Calculated properties

cubic CuAu3(100)/tetragonal Ba4As2O(001) interface by r²SCAN+rVV10 with HSE06 band edges (remark: this method failed a lab check: a barrier's change between two metals on one substrate) => barrier height ΦBn 0.672 eV, barrier height ΦBp 0.461 eV
cubic Pt(110)/cubic CoAl2O4(110) interface, coincidence cell 2 by r²SCAN+rVV10 with HSE06 band edges (remark: this method failed a lab check: a barrier's change between two metals on one substrate) => barrier height ΦBn 3.21 eV, barrier height ΦBp 1.87 eV
cubic LuMg(110)/rhombohedral Al6Ge5(10-11) interface by r²SCAN+rVV10 with HSE06 band edges (remark: this method failed a lab check: a barrier's change between two metals on one substrate) => barrier height ΦBn 0.436 eV, barrier height ΦBp 0.371 eV
rhombohedral PtCoO2(01-12)/tetragonal AgGaTe2(101) interface by r²SCAN+rVV10 with HSE06 band edges (remark: this method failed a lab check: a barrier's change between two metals on one substrate) => barrier height ΦBn 0.580 eV, barrier height ΦBp 0.478 eV
cubic Cu(100)/monoclinic AsS2(100) interface by r²SCAN+rVV10 with HSE06 band edges (remark: this method failed a lab check: a barrier's change between two metals on one substrate) => barrier height ΦBn 0.982 eV, barrier height ΦBp 1.07 eV
orthorhombic NiSi(001)/cubic C(100) interface by r²SCAN+rVV10 with HSE06 band edges (remark: this method failed a lab check: a barrier's change between two metals on one substrate) => barrier height ΦBn 4.46 eV, barrier height ΦBp 0.844 eV
P4/mmm FePt(100) on Cmcm NaAlF4(010) by r²SCAN+rVV10 with HSE06 band edges (remark: this method failed a lab check: a barrier's change between two metals on one substrate) => barrier height ΦBn 1.81 eV, barrier height ΦBp 7.48 eV
monolayer InSe on Ag(100) by r²SCAN+rVV10 with HSE06 band edges (remark: this method failed a lab check: a barrier's change between two contacts, against spectra) => barrier height ΦBn 0.0986 eV, barrier height ΦBp 2.31 eV